r2SCAN+rVV10 run on silver (111) surface, bare before adsorption, with 1.2 × 10¹⁴ F atoms/cm² adsorbed, 0.86 nm² cell (remark: this method missed its lab check on level shifts) finished: work function = 4.85 eV, work function shift with respect to the unmodified surface = 0.34 eV